Simulation summary

OH-terminated m-ZrO2(-111) (4.5 bridging OH nm⁻²), surface Zr atom (bonded to 8 O; 1.9 Å below the adsorbate-free surface's top heavy atom) beside intact adsorbed HCOOH, surface coverage 0.75 nm⁻² by PBEsol ΔSCF on r2SCAN+rVV10 geometries (remark: its lab check passed, but had no case like this; its calibration, in a metal, may not carry over; at best metastable, as a reacted form is lower; a bond of the surface opens; less sure for a transition metal in a compound) → Zr 3d5/2 binding energy (referenced to the vacuum level of the adsorbate-free surface, calibrated to one measured line) 185.98 eV